compound; space group; theory; E_surf [J/m2]
Sc6ThHf7N14(3-1-24) slab; R-3, no. 148; r²SCAN; 1.51